Calculated properties

Compound, Case, Method, Remark, Result
α-cristobalite SiO2(101) with 4.9 single silanols per nm², "reaction O-WF5* + H2S → O-WF4(SH)* + HF (co-reactant's ligand exchange; following O-H* + WF6 → O-WF5* + HF; the grafted W is bonded to one O of the surface), 1.63 nm² cell", r2SCAN+rVV10, -, ε_HOMO of the starting slab relative to the vacuum level -8.51 eV; pre-reaction slab LUMO (vs. vacuum) -5.16 eV; outward dipole change Δμ per cell (TS − initial surface) -0.42 e Å
Ge(111) with a monolayer of H (one on each outermost Ge atom), "etch step (*Ge)SiH2F → *GeF + SiH2(g) (SiH2 leaving), 1.25 nm² surface cell", r2SCAN+rVV10, "its k-points omit Γ, so the gap may be too wide", "position of the slab's highest filled level prior to reaction, with the vacuum level set to zero -4.79 eV; E_LUMO (slab, before reaction, vs. vacuum) -3.30 eV"
β-Si3N4(0001) with 6.0 F and 6.0 NH per nm², "etch step (*N)SiF3 + H2O(g) → *NH + SiF3(OH)(g) (H2O breaking the last Si-N back bond; once the site has reacted with 2 HF), 1.50 nm² cell", r2SCAN+rVV10, one edge is a state of the slab's back, "position of the slab's highest filled level prior to reaction, with the vacuum level set to zero -6.38 eV; E_LUMO (slab, before reaction, vs. vacuum) -1.76 eV; highest occupied eigenvalue of the reacted slab, referenced to the vacuum level, with no gas-phase products present -6.07 eV"
α-Al2O3(0001) hydroxylated to 15.3 bridging OH/nm², "reaction O-H* + SiMe(NMe2)3 → O-SiMe(NMe2)2* + HNMe2 (first ligand exchange), 1.37 nm² supercell", r2SCAN+rVV10, -, "E_HOMO (slab, vs. vacuum, after reaction, any gas product removed) -4.90 eV; E_LUMO − E_vac of the slab after reaction, with any gaseous byproduct removed -0.63 eV; net change over the step in the simulation cell's out-of-plane dipole (positive outwards, initial surface to final surface, any gas-phase product removed) 0.00 e Å"
"Si(100)-(2×1), with one H on each dimer atom", "reaction Si-H* + SiH2(NHtBu)2 → Si-SiH2(NHtBu)* + tBuNH2 (ligand exchange on a hydrogen-ended surface), 1.18 nm² cell", r2SCAN+rVV10, "its k-points omit Γ, so the gap may be too wide", "ε_HOMO of the starting slab relative to the vacuum level -5.26 eV; pre-reaction slab LUMO (vs. vacuum) -3.56 eV; E_HOMO (slab, vs. vacuum, after reaction, any gas product removed) -4.87 eV; E_LUMO − E_vac of the slab after reaction, with any gaseous byproduct removed -3.17 eV"